{"compound": "Co segregated at the Σ9 (114)[1-10] symmetric tilt grain boundary in fcc Cu", "system": "substituting on the most compressed Cu site, one solute atom per 1.08 nm²", "method": "r2SCAN", "remark": "this method missed its lab check", "energy of the segregated solute minus that of the solute on a substitutional site in bulk Cu [eV]": 0.10}